Simulation summary

Q: What does r2SCAN give for Mn$_{2}$PbSn$_{3}$ in Fmm2, no. 42?
A: The net magnetic moment is 0.95 μB per atom.

Task: estimate the HSE06 result for the (101) Mn$_{4}$Nb$_{5}$W surface in P4/mmm, no. 123 (12.0 Å slab).
Answer: net magnetic moment 0.36 μB per atom

Task: estimate the PBEsol+SOC result for Fe$_{3}$Ni in R-3m, no. 166.
Answer: net magnetic moment 2.11 μB per atom

Task: estimate the WC result for the (100) Fe$_{8}$Mn surface in I4/mmm, no. 139 (8.4 Å slab).
Answer: net magnetic moment 2.10 μB per atom

Q: What does OFR2 give for Mn$_{2}$NbZr in P4/mmm, no. 123?
A: The net magnetic moment is 0.09 μB per atom.

Task: estimate the PBEsol result for the (001) KNaO$_{6}$Ru$_{2}$ surface in C2/c, no. 15 (13.7 Å slab) (remark: not the ground state).
Answer: net magnetic moment 0.10 μB per atom

Q: What does BEEF-vdW give for CuPd$_{5}$Ti$_{2}$ in I4/mmm, no. 139?
A: The net magnetic moment is 0.14 μB per atom.

Task: estimate the PBEsol result for the (10-10) Co$_{2}$Pd surface in P-62m, no. 189 (15.5 Å slab).
Answer: net magnetic moment 1.32 μB per atom

Task: estimate the AM05 result for the (11-20) surface of Pd2NiAu in R-3m (6.9 Å film).
Answer: net magnetic moment 0.31 μB per atom

Q: What does HSE06 give for the (010) BiIn$_{2}$IrO$_{8}$ surface in Cmmm, no. 65 (6.9 Å slab) (remark: not the ground state)?
A: The net magnetic moment is 0.17 μB per atom.

Task: estimate the HSE06 result for the (110) Br$_{4}$Cl$_{2}$RuTl$_{2}$ surface in C2/m, no. 12 (22.6 Å slab).
Answer: net magnetic moment 0.22 μB per atom

Task: estimate the r2SCAN result for a (100) surface slab of BaCoMnP$_{2}$ (thickness ≈ 8 Å, Ti substituted for the outermost Mn).
Answer: net magnetic moment 0.44 μB per atom

Q: What does r2SCAN give for O$_{4}$TiV in I-4m2, no. 119?
A: The net magnetic moment is 0.17 μB per atom.

Task: estimate the r2SCAN result for the (101̄0) surface plane of Y₂MnGa₃ intermetallic in P6₃/mmc, No. 194 (film 4.8 angstroms in thickness).
Answer: net magnetic moment 0.59 μB per atom

Q: What does PBEsol give for the (100) AlFeMn surface in P4/nmm, no. 129 (11.2 Å slab)?
A: The net magnetic moment is 0.96 μB per atom.

Task: estimate the HSE06 result for the (110) Mn$_{2}$O$_{8}$SnSr$_{2}$ surface in C2/m, no. 12 (15.5 Å slab).
Answer: net magnetic moment 0.46 μB per atom